Simulation summary

Crystal	Method	Result
P63/mmc Hf(0001) on P63/mmc Ti2GaC(0001)	r2SCAN+rVV10	ideal work of separation 4.54 J m⁻²; closest atomic contact across the interface 3.12 angstrom; work function difference (film minus the substrate) -0.0883 eV
ScAlN₂(100) [wurtzite (11-20)] grown on OsP₂(010), lattice match 2	r2SCAN+rVV10	ideal work of separation 2.38 J m⁻²; closest atomic contact across the interface 1.67 angstrom; interfacial dipole energy -0.664 eV
Pt(100) grown on CoSi₂(110), lattice match 3	r2SCAN+rVV10	ideal work of separation 4.91 J m⁻²; closest atomic contact across the interface 2.26 angstrom; work function difference (film minus the substrate) 0.828 eV
BaPd(010) grown on CoB(110)	r2SCAN+rVV10	ideal work of separation 2.29 J m⁻²; closest atomic contact across the interface 2.05 angstrom; work function difference (film minus the substrate) -3.21 eV